Computed values

Within r2SCAN+rVV10, a neutral copper vacancy defect in Li4CuAgGe2 in I-42d is found to have a ΔM_tot per vacancy of 0.00 μ_B.

Within r2SCAN+rVV10, a neutral tellurium vacancy defect in Cd3ZnTe4 in I-42m is found to have a ΔM_tot per vacancy of 0.00 μ_B.